Compound, Symmetry, Functional, Result
NbGa2Al, I4/mmm, r2SCAN meta-GGA, principal EFG component Vzz at the Nb site -5.26 ×10²¹ V/m²; quadrupole asymmetry parameter for niobium 0.00; abs(CQ) for Nb 40.7 MHz; max. NQR freq. (Nb) 6.78 MHz; principal EFG component Vzz at the Ga site -4.32 ×10²¹ V/m²; quadrupole asymmetry parameter for gallium 0.00
monoclinic TbNd2Tl3Te6, C2/m, r2SCAN+rVV10, E(VB) − E(VB−1) 0.90 eV